DFT results

C2 Li1 Lu1 N4 (C2/m, No. 12) / r²SCAN / formation energy -0.86 eV/atom
H4 Mg2 Ni1 Ti1 (P4/mmm, No. 123) / GGA-PBEsol / formation energy -0.26 eV/atom
CaAg3O4 (Pm-3n) / r²SCAN / formation energy -0.97 eV/atom
Ca2 O6 Sb1 Sc1 (R3, No. 146) / r²SCAN / formation energy -2.94 eV/atom
Hf1 Sb1 (P6₃/mmc, No. 194) / r2SCAN+rVV10 / formation energy -0.56 eV/atom
Ga2 Mg1 Te4 (I4̄2m, No. 121) / r²SCAN / formation energy -0.58 eV/atom
Au1 Pt1 Sb2 Sc2 (P4̄m2, No. 115) / r²SCAN / formation energy -0.95 eV/atom
K1 Na2 Nb1 O14 P3 Sb1 (Cc, No. 9) / r²SCAN / formation energy -2.37 eV/atom